At the r2SCAN ΔSCF on r2SCAN+rVV10 geometries level, a surface Ru atom (bonded to 6 Al and 4 Ru, and to F of the adsorbate; level with the adsorbate-free surface's top heavy atom; one of 4 alike) beside reacted NF3 (split into N (on Al and Ru) and 3 × F (on Al and Ru)) on bare RuAl(110) surface (coverage 1.00 per nm²) (remark: its lab check passed, but had no case like this; other products may be lower) shows a ΔE_B(Ru 3d5/2) relative to the substrate line of -0.18 eV, a Ru 3d5/2 core-level shift excluding final-state screening, relative to the same line of the substrate of -0.10 eV and a final-state contribution to the Ru 3d5/2 core-level shift relative to the substrate peak of -0.08 eV.